{"formula": "Sr2Ti6O13", "sg": "C2/m, #12", "case": "Sr 3d5/2 XPS peak", "xc": "r2SCAN+U", "EB measured from E_VBM [eV]": 134.89}
{"formula": "Mg4Nb2O9", "sg": "P-3c1, #165", "case": "Mg 2p3/2 XPS peak", "xc": "HSE06", "EB measured from E_VBM [eV]": 46.67}
{"formula": "K4OsO6", "sg": "R-3c, #167", "case": "O 1s XPS peak, reference: IrO2, in space group 136", "xc": "r2SCAN", "EB measured from E_VBM [eV]": 527.63, "core-electron binding energy shift (ΔCEBE) [eV]": -2.37, "initial-state contribution to the core-level shift [eV]": -3.33, "core-hole screening contribution to the binding energy shift [eV]": 0.96}
{"formula": "W7MoSe16", "sg": "P-6m2, #187", "case": "W 4f7/2 XPS peak", "xc": "HSE06", "EB measured from E_VBM [eV]": 31.59}
{"formula": "Ba2Bi2O5", "sg": "P2_1/c, #14", "case": "O 1s XPS peak", "xc": "HSE06", "EB measured from E_VBM [eV]": 526.82}
{"formula": "barium zinc fluoride", "sg": "Cmc2_1, #36", "case": "Ba 3d XPS peak, reference: barium, in space group 229", "xc": "r2SCAN", "EB measured from E_VBM [eV]": 777.82, "core-electron binding energy shift (ΔCEBE) [eV]": -2.68, "initial-state contribution to the core-level shift [eV]": -5.49, "core-hole screening contribution to the binding energy shift [eV]": 2.81}
{"formula": "monoclinic wolframite scandium orthoniobate", "case": "Nb 3d5/2 XPS peak", "xc": "HSE06", "EB measured from E_VBM [eV]": 202.85}
{"formula": "MgVO3", "sg": "Cmcm", "case": "O 1s core level, reference: IrO2, in space group 136", "xc": "r2SCAN", "EB measured from E_VBM [eV]": 530.37, "core-electron binding energy shift (ΔCEBE) [eV]": 0.37, "initial-state contribution to the core-level shift [eV]": -1.33, "core-hole screening contribution to the binding energy shift [eV]": 1.70}
{"formula": "bismuth orthogermanate", "sg": "I-43d, #220", "case": "Ge 3d5/2 XPS peak", "xc": "HSE06", "EB measured from E_VBM [eV]": 28.56}
{"formula": "M-type GdTaO4", "sg": "C2/c", "case": "Ta 4f core level, reference: tantalum, in space group 229", "xc": "r2SCAN", "EB measured from E_VBM [eV]": 23.28, "core-electron binding energy shift (ΔCEBE) [eV]": 1.68, "initial-state contribution to the core-level shift [eV]": -0.24, "core-hole screening contribution to the binding energy shift [eV]": 1.91}
{"formula": "perovskite CaMoO3", "case": "Ca 2p3/2 XPS peak", "xc": "r2SCAN+U", "EB measured from E_VBM [eV]": 347.53}
{"formula": "K2NiF4-type dibarium stannate", "case": "Sn 3d5/2 XPS peak", "xc": "HSE06", "EB measured from E_VBM [eV]": 480.77}
{"formula": "Y3RuO7", "sg": "C222_1, #20", "case": "Y 3d XPS peak, reference: yttrium, in space group 194", "xc": "r2SCAN", "EB measured from E_VBM [eV]": 155.12, "core-electron binding energy shift (ΔCEBE) [eV]": -0.68, "initial-state contribution to the core-level shift [eV]": -2.80, "core-hole screening contribution to the binding energy shift [eV]": 2.12}
{"formula": "copper(II) niobate", "sg": "Pbcn, #60", "case": "O 1s XPS peak, reference: IrO2, in space group 136", "xc": "r2SCAN", "EB measured from E_VBM [eV]": 528.51, "core-electron binding energy shift (ΔCEBE) [eV]": -1.49, "initial-state contribution to the core-level shift [eV]": -2.55, "core-hole screening contribution to the binding energy shift [eV]": 1.06}
{"formula": "Li8TaNb7O24", "sg": "R3", "case": "O 1s core level", "xc": "HSE06", "EB measured from E_VBM [eV]": 526.11}
{"formula": "magnesium telluride", "sg": "F-43m, #216", "case": "Te 3d5/2 XPS peak", "xc": "HSE06", "EB measured from E_VBM [eV]": 568.35}
{"formula": "chalcopyrite zinc germanium diphosphide", "case": "P 2p3/2 XPS peak", "xc": "HSE06", "EB measured from E_VBM [eV]": 128.27}
{"formula": "distrontium stannate", "sg": "Cmce, #64", "case": "Sr 3d XPS peak, reference: strontium, in space group 225", "xc": "r2SCAN", "EB measured from E_VBM [eV]": 131.25, "core-electron binding energy shift (ΔCEBE) [eV]": -2.95, "initial-state contribution to the core-level shift [eV]": -4.69, "core-hole screening contribution to the binding energy shift [eV]": 1.73}
{"formula": "zinc orthosilicate-III", "sg": "Pnma, #62", "case": "Si 2p XPS peak, reference: silicon, in space group 227", "xc": "r2SCAN", "EB measured from E_VBM [eV]": 99.43, "core-electron binding energy shift (ΔCEBE) [eV]": 0.64, "initial-state contribution to the core-level shift [eV]": -1.55, "core-hole screening contribution to the binding energy shift [eV]": 2.20}
{"formula": "In3AlSb4", "sg": "P-43m, #215", "case": "In 3d XPS peak, reference: indium, in space group 139", "xc": "r2SCAN", "EB measured from E_VBM [eV]": 444.04, "core-electron binding energy shift (ΔCEBE) [eV]": 0.14, "initial-state contribution to the core-level shift [eV]": -0.26, "core-hole screening contribution to the binding energy shift [eV]": 0.40}
{"formula": "MgB9N", "sg": "R-3m, #166", "case": "Mg 2p3/2 XPS peak", "xc": "HSE06", "EB measured from E_VBM [eV]": 50.22}
{"formula": "lead zirconate titanate 50/50", "sg": "I4mm, #107", "case": "Pb 4f7/2 XPS peak", "xc": "HSE06", "EB measured from E_VBM [eV]": 135.09}
{"formula": "YCuO3", "sg": "Pbcm, #57", "case": "Y 3d XPS peak, reference: yttrium, in space group 194", "xc": "r2SCAN", "EB measured from E_VBM [eV]": 154.93, "core-electron binding energy shift (ΔCEBE) [eV]": -0.87, "initial-state contribution to the core-level shift [eV]": -3.00, "core-hole screening contribution to the binding energy shift [eV]": 2.13}
{"formula": "Mg2ZnO3", "sg": "P-3m1, #164", "case": "O 1s XPS peak, reference: IrO2, in space group 136", "xc": "r2SCAN", "EB measured from E_VBM [eV]": 528.46, "core-electron binding energy shift (ΔCEBE) [eV]": -1.54, "initial-state contribution to the core-level shift [eV]": -3.60, "core-hole screening contribution to the binding energy shift [eV]": 2.07}